Tl2Te5 (space group I4/m) / GGA-PBEsol (remark: without LO-TO splitting) / highest phonon wavenumber at q = 0 (without LO–TO splitting): 151 cm⁻¹
RbV2O5 (space group Pmmn) / SevenNet-l3i5 (machine-learned potential) (remark: without LO-TO splitting) / highest phonon wavenumber at q = 0 (without LO–TO splitting): 997 cm⁻¹